{"formula": "HgTa2O6", "sg": "P42/mnm", "case": "-1.5% biaxial strain parallel to (001)", "xc": "TM", "average volume per atom [A^3/atom]": 12.7}